CCSD(T)//ωB97X-D3(BJ) gives the gas-phase dissociative ionization e⁻ + nPrCOOH → CH3CH2CHC(O)OH⁺ (rearranged) + H + 2 e⁻ (parent molecule: butyric acid) a minimum energy thermochemically required for the reaction at 0 K of 10.70 eV.
RPBE//r2SCAN+rVV10 gives the reaction Si-H* + HfBr4 → Si-HfBr3* + HBr (ligand exchange on a hydrogen-ended surface) on Si(100)-(2×1):H, one H per surface dimer atom (1.18 nm² cell) (remark: not checked against measurements) a barrier height referenced to the adsorbed state of 1.84 eV, an apparent barrier referenced to separated reactants of 2.36 eV, a reverse barrier from the adsorbed products of 0.20 eV and a max(E<sub>j</sub> − E<sub>i</sub>) over all states i and later states j of the reaction path, including the desorbed state of 2.36 eV.